First-principles data

Crystal	System	Method	Remark	Result
gas-phase ligand exchange Ru(Me-amd)2(CO)2 + AlH3 → RuH(Me-amd)(CO)2 + AlH2(Me-amd)	Me-amd: N,N'-dimethylacetamidinate	transition-state theory with Eckart tunneling on PBE0-D3(BJ)//ωB97X-D3(BJ)	not checked against measurements; in ωB97M-V at 300 °C it's limited by collisions, so only an upper bound; one step's saddle wasn't found in DFT; overstated, as the saddle lies below the reactants	log₁₀ of the rate coefficient in cm³ molecule⁻¹ s⁻¹ at 100 °C in the high-pressure limit -9.4; log₁₀ of the rate coefficient in cm³ molecule⁻¹ s⁻¹ at 200 °C in the high-pressure limit -9.3; log₁₀ of the rate coefficient in cm³ molecule⁻¹ s⁻¹ at 300 °C in the high-pressure limit -9.3; log₁₀ of the rate coefficient in cm³ molecule⁻¹ s⁻¹ at 400 °C in the high-pressure limit -9.3
a-InGaZnO4 (low density, 4.75 g/cc)	O atom (bonded to 1 Ga and 2 Zn at 1.86 to 1.94 Å), defect-free, quenched sample 5	DFT (r2SCAN)	such values missed their lab check; a learned potential made the glass	¹⁷O quadrupole coupling C_Q (eQV_zz/h) 3.35 MHz; asymmetry η_Q of the quadrupole coupling tensor 0.43
dissociation step *Ti(HF)NF → *TiNF + *HF on the (100) facet of TiN terminated by both N and Ti	-	r2SCAN+rVV10//rev-vdW-DF2	the same calculation in rev-vdW-DF2 missed its lab check; freeing the products takes more than this barrier; a reactant or product has no intact minimum	reaction barrier measured from the adsorbed reactant 0.37 eV
H-saturated Si(001)-(2×1) surface	neutral Bi atom on Si's site, 2.36 nm² cell	rev-vdW-DF2//r2SCAN+rVV10	r2SCAN+rVV10 missed its lab check; the dopant has lost some of that site's bonds	segregation energy from the ninth atomic layer to the top atomic layer (negative if favourable) -0.27 eV
gas-phase protolysis Rh(C2H4)2Cp + N2H4 → Rh(NH2NH)(C2H4)2 + CpH	-	transition-state theory with Eckart tunneling on ωB97M-V//ωB97X-D3(BJ)	this method missed its lab check on rates	log₁₀ of the rate coefficient in cm³ molecule⁻¹ s⁻¹ at 100 °C in the high-pressure limit -35.6; log₁₀ of the rate coefficient in cm³ molecule⁻¹ s⁻¹ at 200 °C in the high-pressure limit -31.3; log₁₀ of the rate coefficient in cm³ molecule⁻¹ s⁻¹ at 300 °C in the high-pressure limit -28.4; log₁₀ of the rate coefficient in cm³ molecule⁻¹ s⁻¹ at 400 °C in the high-pressure limit -26.3
(Ca, Hf)-codoped w-AlN with Ca on 4.17% and Hf on 4.17% of cation sites	stress-free, one quasi-random Al44Ca2Hf2N48 cell	HSE06 on r2SCAN+rVV10 geometries	this method missed its lab check	calculated energy band gap (counting any defect levels) 4.84 eV
amorphous Ga-Zn oxide (Ga:Zn = 1:5)	Zn atom (bonded to 4 O; 3.70 Å from the defect) at an O vacancy (charge +2; the missing O was bonded to 4 Zn; nearest metals Zn at 2.4 Å, Zn at 2.5 Å, Zn at 2.5 Å, Zn at 2.7 Å and Zn at 3.6 Å)	HSE06 on r2SCAN geometries	such values missed their lab check; a learned potential made the glass	nuclear quadrupole coupling constant C_Q of ⁶⁷Zn 19.8 MHz
amorphous InZnO_x (In/Zn = 1/1)	Zn atom (bonded to 4 O; 3.38 Å from the defect) at an O vacancy holding one H (charge +1; as H on metal; the missing O was bonded to 1 In and 3 Zn; nearest metals Zn at 1.9 Å, In at 1.9 Å, Zn at 2.1 Å, Zn at 2.6 Å and Zn at 3.3 Å)	DFT (r2SCAN)	such values missed their lab check; a learned potential made the glass	nuclear quadrupole coupling constant C_Q of ⁶⁷Zn -9.6 MHz; asymmetry η_Q of the quadrupole coupling tensor 0.07
hexagonal MoSi2(10-11) surface (Si-terminated) containing one As-on-Mo point defect at a depth of 4.6 Å	-	rev-vdW-DF2	this method missed its lab check on pure metals	formation energy of substitutional As at the Mo site relative to AsH3(g) − 3/2 H2(g) and Mo(s) 3.83 eV
monoclinic (P21/c) Hf0.5Zr0.5O2 with Ba on 3.12% of the cation sites and compensating vacancies on 1.56% of the O sites	clamped to the polar phase's (111) plane at +2% biaxial strain, in its own lowest orientation, one quasi-random Zr16Hf15BaO63 cell	r2SCAN+rVV10	-	density ρ 8.094 g/cc; effective polar phonon frequency ω_eff 334 1/cm
a-InGaZnO (In:Ga:Zn = 1:1:2)	O atom (bonded to 2 Ga and 1 Zn at 1.86 to 1.92 Å), defect-free, quenched sample 4	r2SCAN with semicore states	such values missed their lab check; a learned potential made the glass	¹⁷O quadrupole coupling C_Q (eQV_zz/h) 3.57 MHz
Ge(100)-2×1 saturated with one OH and one H per dimer (OH groups aligned on one side of the row)	band of the bend of OH bonded to Ge (4 modes per cell), 1.3 nm² cell	rev-vdW-DF2	-	mean harmonic wavenumber weighted by IR intensity 922 1/cm
bare Co(0001) slab	tricarbonyl(trimethylenemethane)ruthenium adsorbed on a full inhibitor layer of 3-hexyne (bound by hexyne → C6H9* + ½ H2; 3.4 per nm²), less one molecule per cell,, 1.47 nm² cell	r2SCAN+rVV10	not checked against measurements; the reference layer relaxed to a lower form	non-dissociative adsorption energy (negative if bound) -0.82 eV
a-InGaZnO (In:Ga:Zn = 1:2:1)	O atom (bonded to 1 In and 2 Ga; 2.85 Å from the defect) at interstitial H (charge -1; as H on metal; nearest metals Zn at 1.8 Å, In at 1.9 Å, Zn at 2.8 Å, Ga at 3.0 Å and Zn at 3.2 Å)	DFT (r2SCAN)	not checked against measurements; a learned potential made the glass; usually not the lowest form at this charge; includes a lasting rearrangement of the glass; without the cell's charged background, about 0.2 eV higher per unit of positive charge; with the core hole its sign may differ	O 1s binding energy shift without final-state effects, relative to the O average in the defect-free film -0.15 eV; initial-state ΔBE(O 1s) vs. the same atom without the defect -0.33 eV
charge-compensated Y-doped tetragonal HfO2 (P42/nmc) with Y on 6.25% of cation sites and vacancies on 1.56% of O sites	clamped to the polar phase's (111) plane at -3% biaxial strain, in its own lowest orientation, one quasi-random Hf30Y2O63 cell	DFT-PBEsol	not checked against measurements; the tetragonal cell is distorted, and is tetragonal only on average	orientationally averaged ε_∞ 4.91
gas-phase dissociative electron attachment e⁻ + nBu → CH3CH2CH2CH + H⁻	parent molecule: butyl radical	PBE0-D3(BJ)//ωB97X-D3(BJ)	not checked against measurements; a ground state's spin is unsure	0 K thermochemical threshold energy 3.90 eV